Computed values

SiH3(NMe2) adsorbed on bare β-Ga2O3(010), coverage 0.73 per nm², intact by HSE06-D3//r2SCAN+rVV10 (remark: not checked against measurements; the surface is metastable, as it has a lower form; at best metastable, as a reacted form is lower in r2SCAN+rVV10) => adsorption energy (negative if bound) -2.58 eV
amorphous In-Ga-Zn oxide (In:Ga:Zn = 5:1:3), O atom (bonded to 2 In, 1 Ga and 1 Zn at 2.03 to 2.18 Å), defect-free, quenched sample 3 by LAK on r2SCAN geometries (remark: such values missed their lab check; a learned potential made the glass) => quadrupole coupling C_Q of ¹⁷O -2.26 MHz
In-Zn-O in the amorphous phase (In:Zn at. ratio 1:3), Zn atom (bonded to 4 O; 3.99 Å from the defect) at an O vacancy holding one H (charge -1; as H on metal; the missing O was bonded to 1 In and 3 Zn; nearest metals Zn at 1.5 Å, Zn at 2.0 Å, Zn at 2.1 Å, In at 2.1 Å and In at 3.5 Å) by LAK on r2SCAN geometries (remark: such values missed their lab check; a learned potential made the glass; it may ionize in a larger cell; metals trap two of the electrons, and in HSE06 such forms are almost never as stable as charge +1; the sign means little, as η is near 1) => quadrupole coupling C_Q of ⁶⁷Zn 12.3 MHz
the gas-phase dissociative electron attachment e⁻ + AlH(NCO) → Al(NCO)⁻ + H by ωB97M-V//ωB97X-D3(BJ) (remark: not checked against measurements) => thermochemical threshold energy at 0 K 1.32 eV